DFT results

Calculations on CrGe (space group P6/mmm) with HSE yield a computed energy band gap of 0.00 eV.

With MS-PBEl, we obtain for the HfTaAg(1 0 0) surface (space group P4/nmm) (t_film = 13.5 Å) a DOS within ~0.2 eV of EF of 0.912 states/eV per atom.

Calculations on the Y_Zr defect in ferroelectric orthorhombic ZrO2 (1-in-8 replacement) with r²SCAN yield a net spin magnetisation per cell of 1 μB and a largest on-site spin moment of 0.413 μB.

Calculations on In2Ga5As6Sb (space group Cm) with r²SCAN yield a computed occupied-unoccupied gap of 0.000 eV.

Calculations on CoCuInBi (space group Pmc21) with HISS yield a DOS within ~0.2 eV of EF of 0.406 states/eV per atom.

With r²SCAN50, we obtain for Sr3CoC3P2N (space group Pm) a computed energy band gap of 2.50 eV.

With HSE, we obtain for Nb2NiAl3 (space group R-3m) a DOS within ~0.4 eV of EF of 0.389 states/eV per atom.

Calculations on the Si_N defect (site 1 of 3) in ordered Al0.2Sc0.8N (space group R-3m) (doped with 20% silicon) with LDA yield a computed occupied-unoccupied gap of 0.000 eV.